Calculated properties

At the r²SCAN level, V(N)× in tetragonal CoGa2N3 (P-4m2) (under nitrogen-rich conditions) shows a defect formation energy of 1.18 eV.
At the r²SCAN level, V(Se)× in needle-like SrHfSe3 (under selenium-rich conditions) shows a defect formation energy of 3.60 eV.
According to r²SCAN, V(Fe)× in tetragonal FeCo2Pd3 (P4/mmm) (under iron-rich conditions) has a defect formation energy of 2.36 eV.
According to r²SCAN, V(O)× in cubic Mg21Ti6O26 (Fm-3m) (under oxygen-rich conditions) has a defect formation energy of 7.02 eV.
According to r²SCAN, V(N)× in tetragonal BaZrN2 (P4/nmm) (under nitrogen-rich conditions) has a defect formation energy of 3.23 eV.
According to r²SCAN, V(Ni)× in hexagonal Tc3NiPd2 (P6_3/mmc) (under nickel-rich conditions) has a defect formation energy of 2.41 eV.
At the r²SCAN level, V(O)× in orthorhombic CuAl3O6 (Pna2_1) (under oxygen-rich conditions) shows a defect formation energy of 1.04 eV.
At the r²SCAN level, V(O)× in orthorhombic Ca2Al2O5 (Ima2) (under oxygen-rich conditions) shows a defect formation energy of 6.32 eV.
At the r2SCAN+rVV10 level, a neutral S vacancy in LiCa3AlAs2S2 (P2/m) (S-rich) shows a defect formation energy of 5.42 eV.
According to r²SCAN, V(N)× in cubic ScZr3N (Pm-3m) (under nitrogen-rich conditions) has a defect formation energy of 4.27 eV.
At the r²SCAN level, V(Ag)× in cubic Ag3Ge2Si3P6 (I-43m) (under silver-rich conditions) shows a defect formation energy of 0.86 eV.
According to r²SCAN, V(Mg)× in tetragonal MgIr2Be2 (P4/mbm) (under magnesium-rich conditions) has a defect formation energy of 2.51 eV.
At the r²SCAN level, a neutral O vacancy in Ca2PbZrO6 (P21/c) (O-rich) shows a defect formation energy of 2.64 eV.
According to r2SCAN+U, V(O)× in hexagonal BeCo3Al8O16 (P6_3mc) (under oxygen-rich conditions) has a defect formation energy of 6.57 eV.
At the r²SCAN level, V(C)× in orthorhombic UTaC2 (Pnma) (under carbon-rich conditions) shows a defect formation energy of 1.70 eV.
At the r²SCAN level, V(Mn)× in tetragonal MnPt (P4/mmm) (under manganese-rich conditions) shows a defect formation energy of 2.05 eV.
According to r²SCAN, V(O)× in orthorhombic MnTi2O6 (Pbcn) (under oxygen-rich conditions) has a defect formation energy of 3.03 eV.
At the r²SCAN level, a neutral Mn vacancy in Tc2MnPd3 (P-62m) (Mn-rich) shows a defect formation energy of 2.13 eV.
At the r2SCAN+rVV10 level, V(Pb)× in monoclinic KPb2BiSe2S2 (C2/m) (under lead-rich conditions) shows a defect formation energy of 2.85 eV.
According to r²SCAN, V(Ni)× in orthorhombic Ni3Pt13 (Amm2) (under nickel-rich conditions) has a defect formation energy of 1.06 eV.
At the r2SCAN+rVV10 level, V(Te)× in orthorhombic LiSr4BiTe3 (Pbcm) (under tellurium-rich conditions) shows a defect formation energy of 4.64 eV.
At the HSE level, V(O)× in orthorhombic TiAs2O5 (Pbcn) (under oxygen-rich conditions) shows a defect formation energy of 3.06 eV.
At the r²SCAN level, V(Cd)× in beta-CdP2 (under cadmium-rich conditions) shows a defect formation energy of 3.01 eV.
At the r2SCAN+rVV10 level, V(S)× in trigonal Li5GeS2 (P-3m1) (under sulfur-rich conditions) shows a defect formation energy of 5.18 eV.